Calculated properties

1. Zn0.0625Cd0.9375Te/Cd0.9375Mg0.0625Te on CdTe(001): HSE06+SOC conduction band offset ΔEc (positive if lower in Zn0.0625Cd0.9375Te) 0.0380 eV, valence band offset ΔEv (positive if lower in Cd0.9375Mg0.0625Te) 0.0528 eV, calculated band gap of Zn0.0625Cd0.9375Te 1.27 eV, calculated band gap of Cd0.9375Mg0.0625Te 1.36 eV
2. GaAs0.125P0.875–Al0.4375Ga0.5625As heterointerface, (001) orientation, at the in-plane lattice constant of GaAs: HSE06+SOC conduction band offset ΔEc (positive if lower in GaAs0.125P0.875) 0.287 eV, valence band offset ΔEv (positive if lower in Al0.4375Ga0.5625As) 0.0142 eV, calculated band gap of GaAs0.125P0.875 1.61 eV, calculated band gap of Al0.4375Ga0.5625As 1.92 eV
3. In0.0625Al0.875Ga0.0625N–Al0.3125Ga0.6875N heterointerface, (10−10) orientation, at the in-plane lattice constant of AlN: HSE06+SOC conduction band offset ΔEc (positive if lower in In0.0625Al0.875Ga0.0625N) -0.428 eV, calculated band gap of In0.0625Al0.875Ga0.0625N 4.95 eV, calculated band gap of Al0.3125Ga0.6875N 4.09 eV
4. In0.1875Al0.3125Ga0.5As0.3125Sb0.6875–In0.0625Al0.6875Ga0.25As0.0625Sb0.9375 heterointerface, (001) orientation, at the in-plane lattice constant of GaSb: HSE06+SOC conduction band offset ΔEc (positive if lower in In0.1875Al0.3125Ga0.5As0.3125Sb0.6875) 0.503 eV, valence band offset ΔEv (positive if lower in In0.0625Al0.6875Ga0.25As0.0625Sb0.9375) 0.0505 eV, calculated band gap of In0.1875Al0.3125Ga0.5As0.3125Sb0.6875 0.798 eV, calculated band gap of In0.0625Al0.6875Ga0.25As0.0625Sb0.9375 1.35 eV
5. GaSb/Al0.9375Ga0.0625Sb on GaSb(001): HSE06+SOC conduction band offset ΔEc (positive if lower in GaSb) 0.414 eV, valence band offset ΔEv (positive if lower in Al0.9375Ga0.0625Sb) 0.420 eV, calculated band gap of GaSb 0.589 eV, calculated band gap of Al0.9375Ga0.0625Sb 1.42 eV
6. BaHf0.5Ti0.5O3–BaSnO3 heterointerface, (001) orientation, at the in-plane lattice constant of BaSnO3: a dielectric-dependent hybrid+SOC (remark: this method failed a lab check: barrier for electrons) conduction band offset ΔEc (positive if lower in BaHf0.5Ti0.5O3) -1.55 eV
7. In0.5625Ga0.4375P–GaAs heterointerface, (001) orientation, at the in-plane lattice constant of GaAs: HSE06+SOC conduction band offset ΔEc (positive if lower in In0.5625Ga0.4375P) -0.102 eV, valence band offset ΔEv (positive if lower in GaAs) -0.428 eV, calculated band gap of In0.5625Ga0.4375P 1.84 eV, calculated band gap of GaAs 1.30 eV
8. In0.125Ga0.875As–In0.0625Al0.3125Ga0.625As0.6875P0.3125 heterointerface, (001) orientation, at the in-plane lattice constant of In0.125Al0.875As: HSE06+SOC conduction band offset ΔEc (positive if lower in In0.125Ga0.875As) 0.491 eV, valence band offset ΔEv (positive if lower in In0.0625Al0.3125Ga0.625As0.6875P0.3125) 0.241 eV, calculated band gap of In0.125Ga0.875As 1.02 eV, calculated band gap of In0.0625Al0.3125Ga0.625As0.6875P0.3125 1.75 eV
9. MgS0.4375Se0.5625–Cd0.125Mg0.875S0.625Se0.375 heterointerface, (001) orientation, at the in-plane lattice constant of GaAs: HSE06+SOC conduction band offset ΔEc (positive if lower in MgS0.4375Se0.5625) -0.200 eV, valence band offset ΔEv (positive if lower in Cd0.125Mg0.875S0.625Se0.375) -0.0322 eV, calculated band gap of MgS0.4375Se0.5625 3.72 eV, calculated band gap of Cd0.125Mg0.875S0.625Se0.375 3.49 eV
10. Al0.125Ga0.875N/Al0.5625Ga0.4375N on AlN(0001): HSE06+SOC conduction band offset ΔEc (positive if lower in Al0.125Ga0.875N) 0.546 eV, calculated band gap of Al0.125Ga0.875N 3.58 eV, calculated band gap of Al0.5625Ga0.4375N 4.54 eV
11. Si0.09375Ge0.90625–Si0.34375Ge0.65625 heterointerface, (001) orientation, at the in-plane lattice constant of Si: HSE06+SOC conduction band offset ΔEc (positive if lower in Si0.09375Ge0.90625) -0.105 eV, valence band offset ΔEv (positive if lower in Si0.34375Ge0.65625) 0.261 eV, calculated band gap of Si0.09375Ge0.90625 0.513 eV, calculated band gap of Si0.34375Ge0.65625 0.668 eV
12. In0.875Ga0.125P–InP heterointerface, (001) orientation, at the in-plane lattice constant of In0.875Ga0.125P: HSE06+SOC conduction band offset ΔEc (positive if lower in In0.875Ga0.125P) -0.0132 eV, valence band offset ΔEv (positive if lower in InP) -0.0327 eV, calculated band gap of In0.875Ga0.125P 1.45 eV, calculated band gap of InP 1.40 eV